Simulation summary

- Ta2N (P-3m1), freestanding 1.78 nm (10-10) film, 20 atomic planes, both surfaces truncated at the Ta plane 0.89 Å above the next Ta plane, current in the [1-210] direction at 300 K: r²SCAN (remark: not checked against measurements; magnetic here, unlike the bulk, perhaps spuriously; functionals differ widely on its moments) ballistic Landauer conductance per unit width at μ − E_F = -0.2 eV 10.1 G₀/nm, ballistic Landauer conductance per unit width at μ − E_F = -0.1 eV 10.2 G₀/nm, ballistic Landauer conductance per unit width at μ − E_F = +0.1 eV 11.5 G₀/nm, ballistic Landauer conductance per unit width at μ − E_F = +0.2 eV 12.6 G₀/nm